{"compound": "Tl₁₀Sb₉Te₂₀", "space_group": "No. 87", "method": "r²SCAN+rVV10", "volume [Å^3/atom]": 32.9}